| Crystal | Symmetry | System | Functional | Total magnetization of the cell [Bohr magnetons] | Largest on-site spin moment [Bohr magnetons] |
|---|---|---|---|---|---|
| ordered Ge₀.₅Si₀.₅O₂ | C2 | Al-for-Si substitution (Al(Si)), 12.5% Al | DFT-PBE | 1 | 0.148 |